DFT results

| formula | space group | functional | remark | enthalpy of formation [eV per atom] |
|---|---|---|---|---|
| tetragonal AgRbTe | No. 129 | DFT-HSE06 | - | -0.7 |
| tetragonal CaGePtSi2 | No. 107 | DFT-HSE06 | doubtful: it includes the strain energy of another functional's geometry | -0.6 |
| orthorhombic ordered Pd3In1.5Ga0.5Hf | No. 65 | SOGGA11 | - | -0.7 |
| tetragonal Pt3Ta | No. 123 | DFT (LDA) | - | -0.5 |
| LiCaAs | P4/nmm | SevenNet-l3i5 (machine-learned potential) | doubtful: it relaxed to a cell whose proportions differ from the given one's by over 8% | -0.7 |
| SnPb3Se2Te2 | Fmm2 | optB86b-vdW | - | -0.4 |
| trigonal Ba3HfO9Sn2 | No. 164 | DFT-PBEsol | - | -2.7 |
| Y2PtAu | Amm2 | DFT-HSE06 | - | -1.2 |
| tetragonal Au4Hf | No. 87 | DFT-PBEsol | - | -0.4 |
| monoclinic Pb4SnTe5 | No. 12 | DFT-PBEsol | - | -0.4 |
| cubic Au2GaTi | No. 225 | DFT-r2SCAN | - | -0.3 |
| Rb2HgSnTe4 | I-42m | PET-OMAD-S (machine-learned potential) | - | -0.4 |
| orthorhombic InMgZr2 | No. 47 | LAK | - | -0.2 |
| cubic Ca2O6SnTi | No. 225 | DFT (LDA) | - | -3.0 |
| HfPbGe2O8 | Pmmm | r2SCAN+rVV10 | - | -2.1 |
| CoCuAl2 | Cmme | r2SCAN+rVV10 | doubtful: it includes the strain energy of another functional's geometry | -0.4 |
| tetragonal Au2PSe4 | No. 121 | PBEsol+D3(BJ) | doubtful: it includes the strain energy of another functional's geometry | 0.2 |
| trigonal F6Mg2Sr | No. 162 | vdW-DF3-opt2 | - | -3.8 |
| trigonal Pt2S2Se4Zr | No. 156 | DFT (LDA) | - | -0.8 |
| tetragonal AgCuIn2Te4 | No. 121 | r2SCAN+D3(BJ)-ATM | - | -0.3 |
| orthorhombic AgAu3Ca4P4 | No. 44 | DFT-PBEsol | - | -0.9 |
| tetragonal Cd3S4Sn | No. 123 | DFT (LDA) | - | -0.6 |
| Zr4CSb2P | P-3m1 | rVV10 | - | -0.8 |
| trigonal SeSr3Te2 | No. 164 | DFT-PBEsol | - | -1.8 |